{"compound": "gas-phase reaction CrCp2 + NH3 → CrCp(NH2) + CpH", "method": "transition-state theory on r2SCAN-D4//PBE0-D3(BJ)", "remark": "not checked against measurements; a ground state's spin is unsure; the products need a change of spin; the barrier from the reactants' complex may be much higher", "log10 of the rate per molecule in s⁻¹ at a co-reactant partial pressure of 100 Pa and 200 °C": -13.3, "log10 of the rate per molecule in s⁻¹ at a co-reactant partial pressure of 100 Pa and 300 °C": -10.6, "log10 of the rate per molecule in s⁻¹ at a co-reactant partial pressure of 100 Pa and 400 °C": -8.6}